Simulation summary

| Crystal | Symmetry | Case | Theory | Remark | Surface energy γ [J/m2] |
|---|---|---|---|---|---|
| V$_5$Mo$_4$(110) surface | I4/mmm, No. 139 | 19.3 Å film | optPBE-vdW | doubtful: it includes the strain energy of another functional's geometry | 2.72 |
| RuCo$_2$Ni$_2$(001) surface | C2/m, No. 12 | 10.6 Å film | HSE12s | doubtful: it includes the strain energy of another functional's geometry | 1.52 |